- Y3Ga5HfO14 (P321): DFT-r2SCAN main component Vzz of the EFG tensor at Y 6.83 ×10²¹ V/m², EFG asymmetry parameter η at the Y site 0.92, main component Vzz of the EFG tensor at Hf -17.2 ×10²¹ V/m², EFG asymmetry parameter η at the Hf site 0.00, Hf NQCC (absolute value) 1401 MHz, maximum hafnium nuclear quadrupole resonance (NQR) frequency 300 MHz
- Ba3ZnRu2O9 (P-3m1): r2SCAN shifted to the HSE06 gap computed absorption onset energy minus bandgap 0.25 eV, optical absorption edge at 10 μm⁻¹ (direct transitions only) 2.91 eV, direct-transition absorption coefficient α(589 nm) 0.00 per μm, ideal solar cell efficiency η (thickness L = 0.5 μm, direct absorption) 7.3 %
- BaTbNpO6 (P-31c): r2SCAN shifted to the HSE06 gap (remark: 4f levels left out) optical absorption edge at 1 μm⁻¹ (direct transitions only) 3.27 eV, computed absorption onset energy minus bandgap 0.07 eV, optical absorption edge at 10 μm⁻¹ (direct transitions only) 4.23 eV, direct-transition absorption coefficient α(589 nm) 0.00 per μm, ideal solar cell efficiency η (thickness L = 0.5 μm, direct absorption) 1.9 %
- Tl2CaGeCl6 (R-3): r2SCAN+rVV10 shifted to the HSE06 gap optical absorption edge at 1 μm⁻¹ (direct transitions only) 4.57 eV, computed absorption onset energy minus bandgap 0.20 eV, optical absorption edge at 10 μm⁻¹ (direct transitions only) 4.76 eV, direct-transition absorption coefficient α(589 nm) 0.00 per μm, ideal solar cell efficiency η (thickness L = 0.5 μm, direct absorption) 0.0 %
- C10H16ClN3O3 (P-1): r2SCAN+rVV10 shifted to the HSE06 gap computed absorption onset energy minus bandgap 0.06 eV, optical absorption edge at 10 μm⁻¹ (direct transitions only) 2.78 eV, direct-transition absorption coefficient α(589 nm) 0.00 per μm, ideal solar cell efficiency η (thickness L = 0.5 μm, direct absorption) 7.6 %
- Mg8AgSn2 (C2/m): DFT-r2SCAN small-sphere absorption in water over the 400–700 nm range 9.0 μm²/μm³, small-sphere absorption in water over the 700–1350 nm range 3.4 μm²/μm³
- SiS2 (silicon(IV) sulfide) (P21/c): r2SCAN+rVV10 me* at 32° from the ab-plane normal 0.39 m0, electron effective mass along b 0.74 m0, effective electron mass at 32° to the a direction 0.88 m0
- Nb4Fe2In5 (P2/m): DFT-r2SCAN density of states at the Fermi level 0.37 per eV per atom
- YHfNi2 (P4/mmm): DFT-r2SCAN Y 4d orbital occupancy per atom 2.2, barycentre of the filled part of the Y 4d band referenced to the Fermi energy -2.04 eV, Hf 5d orbital occupancy per atom 3.2, barycentre of the filled part of the Hf 5d band referenced to the Fermi energy -2.69 eV, Ni 3d orbital occupancy per atom 8.8, barycentre of the filled part of the Ni 3d band referenced to the Fermi energy -2.08 eV
- Ti2Zn5Al (Pbam): DFT-r2SCAN volume per atom 14.7 Å3/atom
- Ba2FeN2 (C2/m): DFT-r2SCAN me* at 23° from the ab-plane normal 0.44 m0, electron effective mass along b 0.47 m0, electron m* at 2° relative to [10−1] 1.6 m0
- Tl2ZnBr4 (P21/m): r2SCAN+rVV10 electron DOS effective mass 0.88 m0, CB effective density of states at room temperature 2.1e+19 cm⁻³, CB1–CB2 separation 0.16 eV, effective mass of a hole (m*h) 1.2 m0, density of states effective mass of holes 3.5 m0, valence-band effective DOS at room temperature 1.7e+20 cm⁻³